Al2GaInO6 (space group C2/c, no. 15), (001)-oriented surface, 7.8 Å thick film / TM / calculated direct band gap 1.584 eV
AgNaRbSb (space group P21/m, no. 11), Ag_{Sb}^{×}, supercell size: 32 atoms, reference: pure elements / PBEsol+D3 (remark: doubtful: it includes the strain energy of another functional's geometry) / ΔEf 2.91 eV
Al3Pt2Y (space group P-3m1, no. 164), Y_{Pt}^{×}, simulation box of 54 atoms / DFT-r2SCAN / D(E) averaged from about 0.4 eV below to about 0.4 eV above EF 0.347 states/eV per atom
AsPt10SbSc2 (space group I4/mmm, no. 139) / DFT-r2SCAN / ΔE_mix vs. P4/mmm ScPt5Sb and P4/mmm ScPt5As 12.89 meV atom⁻¹
MnV4W3 (space group P4/mmm, no. 123) / PET-OMat-S (machine-learned potential) / bulk modulus B0 232 GPa
Se5TeTi6 (space group Cmm2, no. 35) / rev-vdW-DF2 (remark: doubtful: it relaxed to a cell whose proportions differ from the given one's by over 8%) / cell volume per atom 19.0 A^3/atom
Au9PdPt2 (space group P4/mmm, no. 123), V_{Pt}^{×}, supercell size: 24 atoms, reference: pure elements / DFT-r2SCAN / ΔEf 0.20 eV
Al5As7Ga3P (space group Pm, no. 6) / DFT-PBEsol / calculated largest energy gap near the Fermi level 1.235 eV / calculated HOMO-LUMO energy gap ΔEHL 1.235 eV
Mo2Te8VW (space group P1, no. 1) / rVV10 (remark: doubtful: it relaxed to a cell whose proportions differ from the given one's by over 8%) / D(E) averaged from about 0.4 eV below to about 0.4 eV above EF 0.411 states/eV per atom / spin polarisation near the Fermi level -11.46 % / largest local magnetic moment (spin contribution) 0.719 Bohr magnetons
AuIn4Ti5 (space group P4/mmm, no. 123), (101)-oriented surface, 11.7 Å thick film / DFT-r2SCAN / E_vac − EF 3.71 eV
Ba3W2O9 (space group R-3c), As substituting for W, 1 in 4 / DFT-HSE06 / cell parameter a 10.12 angstrom / lattice parameter c 14.18 angstrom / mean dopant–neighbour distance over the 3 closest atoms 1.741 angstrom / per-atom volume change ΔV/V0 -0.050 %
In3Ga3As2Sb4 (space group P3m1), neutral As-on-In antisite (site 3 of 3), 36-atom cell / DFT-PBEsol / calculated HOMO-LUMO energy gap ΔEHL 0.000 eV
monoclinic NiO4W, (010)-oriented surface, 11.2 Å thick film / DFT-r2SCAN (remark: not the ground state) / net spin moment 0.33 μB per atom
Be2S3Se2Zn3 (space group R3m, no. 160), V_{Be}^{×} (next to 3 S and 1 Se), supercell size: 40 atoms, reference: pure elements / DFT-PBEsol / ΔEf 3.72 eV
C4Ta3Ti (space group I4/mmm, no. 139) / DFT-r2SCAN / D(E) averaged from about 0.4 eV below to about 0.4 eV above EF 0.304 states/eV per atom
Pt3W (space group P63/mmc, no. 194) / DFT (LDA) / calculated E_gap 0.00 eV
Cd3MgSe2Te2 (space group Cmm2, no. 35), P_{Te}, 1/8 substitution / SCAN+rVV10 / calculated largest energy gap near the Fermi level 1.170 eV / calculated HOMO-LUMO energy gap ΔEHL 0.000 eV
HfIn2Pd4Zr (space group P-6m2, no. 187), V_{Pd}^{×} (next to 3 Hf, 3 In, 4 Pd and 1 Zr), simulation box of 32 atoms / DFT-r2SCAN / D(E) averaged from about 0.4 eV below to about 0.4 eV above EF 0.502 states/eV per atom
AuIn4Rh, (101) surface slab, around 7 Å thick, {111} surface in the parent cubic setting, substitutional Tl on the outermost In sites / DFT-r2SCAN (remark: doubtful) / D(E) averaged from about 0.2 eV below to about 0.2 eV above EF 0.514 states/eV per atom
LiO3Ru (space group Pnma, no. 62) / MACE-MPA-0 (machine-learned potential) (remark: without LO-TO splitting) / top zone-centre optical mode 650 cm-1
C3NbTa2 (space group P-3m1, no. 164), V_{Nb}^{×}, supercell size: 48 atoms, reference: pure elements / SG4 (remark: doubtful: it includes the strain energy of another functional's geometry) / ΔEf 5.21 eV
Al2GeMn (space group Cmcm, no. 63) / DFT-PBEsol / D(E) averaged from about 0.2 eV below to about 0.2 eV above EF 0.465 states/eV per atom / spin polarisation near the Fermi level -42.82 % / largest local magnetic moment (spin contribution) 0.428 Bohr magnetons
Nb2MoGe6 (space group C222), (001) surface, 6.7 Å film / PET-OMat-S (machine-learned potential) / γ_surf 1.38 J/m²
Cr3N2 (space group C2/m, no. 12), P_{N} (site 2 of 3), 1/18 substitution / r2SCAN+rVV10 (remark: doubtful: it includes the strain energy of another functional's geometry) / ΔE_sub -0.67 eV